Computed values

- Hf12TiN7 [R-3, rhombohedral], interstitial Al atom (Al_i): r2SCAN binding energy of a single interstitial Al atom -3.22 eV, insertion voltage V_ins (one Al atom added) -1.07 V, excess volume of the cell with one added Al atom over the pristine cell 19.9 Å^3, M_tot(host cell + one Al atom) − M_tot(host cell) 0.00 μB